am-InGaZnO4, O atom (bonded to 3 In and 1 Ga; to 2 In and 1 Ga without the defect; 3.85 Å from the defect) at interstitial H (charge +1; as a hydroxyl; nearest metals In at 2.4 Å, In at 2.7 Å, Zn at 2.8 Å, Ga at 2.8 Å and In at 2.9 Å) by LAK on r²SCAN geometries (remark: such values missed their lab check; a learned potential made the glass) -> ¹⁷O quadrupole coupling constant (C_Q) 2.33 MHz